First-principles data

r²SCAN predicts that ZnCu₂Au in P4/mmm, No. 123 has a volume of 13.5 Å³/atom.
r²SCAN gives AlBN₂ in R3m, No. 160 a lattice constant a of 2.848 Å, a lattice constant c of 27.90 Å, a density of 3.347 g/cm³, a mean distance to the nearest neighbour of 1.653 Å, a shortest distance from Al to its first shell of neighbours of 1.799 Å and a longest distance from Al to its first shell of neighbours of 1.875 Å.
r²SCAN predicts that FrAsN₂ in Fd3̄m, No. 227 has a lowest optical phonon at the zone centre (negative if imaginary) of -185.3 cm⁻¹.
r2SCAN+rVV10 predicts that SnNi₈ in I4/mmm, No. 139 has a density of states within about 0.2 eV of the Fermi level of 1.089 states/eV per atom, a spin polarisation near the Fermi level of -62.81 % and a largest spin moment on one atom of 0.628 μB.